{"formula": "CaFeIr", "sg": "Imma", "xc": "DFT-r2SCAN", "average Bader charge of Ca [e]": 1.31, "average Bader charge of Fe [e]": 0.11, "average Bader charge of Ir [e]": -1.42}
{"formula": "EuGa2Al2", "sg": "I4/mmm, no. 139", "xc": "DFT-r2SCAN", "imaginary part of the interband dielectric function at 3 eV": 21, "imaginary part of the interband dielectric function at 5 eV": 6.4}
{"formula": "Ac2HgS4", "sg": "C2/m, no. 12", "xc": "r²SCAN+rVV10", "average Bader charge of Hg [e]": 0.51, "average Bader charge of Ac [e]": 2.11, "average Bader charge of S [e]": -1.18}
{"formula": "C12H14O4Zn", "sg": "Cc", "xc": "r²SCAN+rVV10", "n(O 2p) per atom summed over filled states": 4.8, "normalized first moment of the occupied O 2p projected density of states about the VBM [eV]": -3.23}
{"formula": "C5H11NO", "sg": "Fdd2, no. 43", "xc": "r²SCAN+rVV10", "hole mass along the b-axis [m_0]": 2.9, "hole effective mass along the c axis [m_0]": 2.9, "hole effective mass along a [m_0]": 5.2}
{"formula": "ordered Mg2In1.5Ga1.5", "sg": "I-43d, no. 220", "xc": "DFT-r2SCAN", "average Bader charge of Mg [e]": 1.46, "average Bader charge of In [e]": -0.63, "average Bader charge of Ga [e]": -1.32}
{"formula": "PbAl2I2Br6", "sg": "C2/m", "xc": "r²SCAN+rVV10", "hole mass 30° off [101] [m_0]": 3.2, "hole mass 8° off [10−1] [m_0]": 5.3, "hole mass along the b-axis [m_0]": 5.8}
{"formula": "Sc2Ni6Si", "sg": "C2/m, no. 12", "xc": "DFT-r2SCAN", "V_zz at the Sc nucleus [×10²¹ V/m²]": 0.72, "asymmetry parameter of the electric field gradient at Sc": 0.17, "absolute value of the nuclear quadrupole coupling constant of scandium [MHz]": 3.85, "highest ν_NQR(Sc) [MHz]": 0.823, "V_zz at the Si nucleus [×10²¹ V/m²]": -3.50, "asymmetry parameter of the electric field gradient at Si": 0.17}
{"formula": "Ce3Ag4Ge4", "sg": "Immm, no. 71", "xc": "DFT-r2SCAN", "partial DOS of Ce 5d states at E_F per eV and Ce atom": 0.43, "partial DOS of Ce 4f states at E_F per eV and Ce atom": 0.68, "partial DOS of Ag 4d states at E_F per eV and Ag atom": 0.061, "partial DOS of Ge 4s states at E_F per eV and Ge atom": 0.014, "partial DOS of Ge 4p states at E_F per eV and Ge atom": 0.25}
{"formula": "TlSbCl4", "sg": "P21/c", "xc": "r²SCAN+rVV10", "ΔE_hull [meV per atom]": 6, "cohesion energy [eV/atom]": 2.88, "theoretical density [g/cm³]": 4.60, "formation energy per atom including spin-orbit coupling [eV/atom]": -1.110}
{"formula": "YSc3Zr2N6", "sg": "C2/m, no. 12", "xc": "DFT-r2SCAN", "stiffness matrix element C46 [GPa]": -0.4}
{"formula": "V6IrSb", "sg": "Pm-3, no. 200", "xc": "DFT-r2SCAN", "imaginary part of the interband dielectric function at 3 eV": 19, "imaginary part of the interband dielectric function at 5 eV": 10}